First-principles data

Within GGA-PBEsol, the band of the umbrella of CH3 bonded to Al (the higher in wavenumber of 2 such; 4 modes per cell) at the reacting site after the step O-SiMe3* + Al2Me6 → O-Al2Me5* + SiMe4 (earlier: SiMe3(NMe2) binds at O-H and loses NMe2 as HNMe2) on hydroxylated α-Al₂O₃(0001) surface with 15.3 bridging OH groups per nm² (1.4 nm² cell) (remark: such values missed their lab check in r2SCAN+rVV10; the product may have lower forms) is found to have a harmonic vibrational frequency (intensity-weighted average) of 1150 cm⁻¹. The band of the symmetric Mo-O stretch of OH bonded to three Mo (one mode per cell) at the reacting site before the step OH* → O* + H* (earlier: OH is adsorbed alone) on bare molybdenum (110) substrate (1.1 nm² cell) was studied in r2SCAN+rVV10 (remark: such values missed their lab check in r2SCAN+rVV10), where its harmonic vibrational frequency equals 452 cm⁻¹ and its harmonic frequency of the deuterated isotopologue (D replacing H) equals 443 cm⁻¹. B on Al's site next to interstitial N in wurtzite AlN (P63mc) (charge -1, Cs symmetry, local vibrational mode: the 3rd highest of 3, in a phonon gap) was studied in r²SCAN (remark: its lab check passed, but had no case like this), where its harmonic frequency equals 598 cm⁻¹ and its ν̃_harm (¹⁴N → ¹⁵N at the defect's N) equals 596 cm⁻¹. The band of the bend of OH bonded to Ga and Mo (one mode per cell) at the reacting site before the step O-H* + O-MoO2Cl* → (O)2MoO2* + HCl (earlier: MoO2Cl2 binds at O-H and loses Cl as HCl) on amorphous InGaZnO₄ with 6.9 OH/nm² (1.2 nm² cell) was studied in GGA-PBEsol (remark: such values missed their lab check in r2SCAN+rVV10; one small patch, and a learned potential made the glass), where its harmonic vibrational frequency equals 865 cm⁻¹. Within r2SCAN+rVV10, the band of the O-H stretch of OH bonded to Ge (one mode per cell) at the reacting site after the step O-H* + HfCl4 → O-HfCl3* + HCl on Ge(100)-(2×1):H,OH (one of each per dimer, OH at the same end of every dimer in a row) (1.3 nm² cell) (remark: the product may have lower forms) is found to have a harmonic vibrational frequency of 3769 cm⁻¹, an anharmonic wavenumber ν̃_anh (Morse approximation) of 3582 cm⁻¹ and a harmonic frequency of the deuterated isotopologue (D replacing H) of 2744 cm⁻¹. Within r2SCAN+rVV10, the band of the Hf-F stretch of F bonded to two Hf (mixed with the antisymmetric Hf-F stretch of F bonded to three Hf; the higher in wavenumber of 2 such; 9 modes per cell) on fluorinated monoclinic HfO2(-111), with 18.3 F per nm² (1.3 nm² cell) (remark: such values missed their lab check in r2SCAN+rVV10) is found to have a harmonic vibrational frequency (intensity-weighted average) of 547 cm⁻¹. Within HSE06 at r2SCAN's lattice, Al_Ga-V_Ga in α-gallium mononitride (charge -3, C1 symmetry, local vibrational mode: the 3rd highest of 5 found about its light atoms, in a phonon gap) (remark: its lab check passed, but had no case like this) is found to have a harmonic frequency of 462 cm⁻¹. The band of the umbrella of CH3 bonded to Si (3 modes per cell) at the reacting site after the step SiMe3(NMe2) → SiMe3* + NMe2* on bare low-quartz SiO₂(0001) closed by Si-O-Si bridges (1.4 nm² cell) was studied in GGA-PBEsol (remark: such values missed their lab check in r2SCAN+rVV10; the product may have lower forms), where its harmonic vibrational frequency (intensity-weighted average) equals 1208 cm⁻¹. The band of the symmetric N-H stretch of hydrogen-bonded NH2 bonded to Si (one mode per cell) at the reacting site after the step N-H* + SiMe3(NMe2) → N-SiMe3* + HNMe2 on β-Si₃N₄(101̄0) (NH₂: 4.5 nm⁻², NH: 4.5 nm⁻²) (1.3 nm² cell) was studied in rev-vdW-DF2 (remark: such values missed their lab check in r2SCAN+rVV10; the product may have lower forms), where its harmonic vibrational frequency equals 3313 cm⁻¹. The band of the Si-H stretch of SiH bonded to Ge and two Si (one mode per cell) beside the reacting site before the step GeH4(g) → GeH3* + H* (at two bonded surface atoms (bare Ge and bare Ge)) on otherwise hydrogen-covered silicon (110) face (1.3 nm² cell) was studied in rev-vdW-DF2, where its harmonic vibrational frequency equals 2049 cm⁻¹. Within r2SCAN+rVV10, the band of the Ru-O stretch of O bonded to Ru and W (one mode per cell) at the reacting site after the step WF6 → WF5* + F* on Ru(0001), with a quarter layer of O in hcp hollows (2×2) (1.0 nm² cell) (remark: such values missed their lab check in r2SCAN+rVV10; the product may have lower forms) is found to have a harmonic vibrational frequency of 393 cm⁻¹. Within PBEsol at r2SCAN's lattice, the point defect N_O in ordered Hf₀.₅Zr₀.₅O₂ (Pc) (polar orthorhombic phase, Hf and Zr in alternate (001) planes, charge +2, at a 3-fold site of O, C1 symmetry, local vibrational mode: the only one, mainly a stretch of O-N) (remark: its lab check passed, but had no case like this) is found to have a harmonic frequency of 985 cm⁻¹. Within HSE06 at r2SCAN's lattice, the point defect S_Si in 4H-carborundum (4H polytype, charge 0, Cs symmetry, local vibrational mode: the highest of 4 found about its light atoms, mostly of atoms other than the defect's S, in a phonon gap) (remark: its lab check passed, but had no case like this) is found to have a harmonic frequency of 738 cm⁻¹. Within RPBE at r2SCAN's lattice, B_Si-N_O in disilicon dinitride oxide (Cmc2₁) (charge +2, C1 symmetry, local vibrational mode: the 2nd highest of 2) (remark: its lab check passed, but had no case like this; the ground state's spin is unsure) is found to have a harmonic frequency of 1337 cm⁻¹. Within GGA-PBEsol, the band of the symmetric N-C stretch of CH3 bonded to N (4 modes per cell) at the reacting site after the step Hf(NMe2)4 → Hf(NMe2)3* + NMe2* on bare iridium (111) substrate (1.0 nm² cell) (remark: such values missed their lab check in r2SCAN+rVV10; the product may have lower forms) is found to have a harmonic vibrational frequency (intensity-weighted average) of 955 cm⁻¹. The band of the symmetric Si-C stretch of CH3 bonded to Si (one mode per cell) at the reacting site after the step SiMe3(NMe2) → SiMe3* + NMe2* on bare copper (110) substrate (1.1 nm² cell) was studied in rev-vdW-DF2 (remark: such values missed their lab check in r2SCAN+rVV10; the product may have lower forms), where its harmonic vibrational frequency equals 594 cm⁻¹.